First-principles data

Crystal; Symmetry; Functional; Average QTAIM atomic volume of Rb [Å³]; Average QTAIM atomic volume of Se [Å³]; Average QTAIM atomic volume of F [Å³]
Rb3SeF; No. 221; r2SCAN+rVV10; 27.4; 53.9; 14.9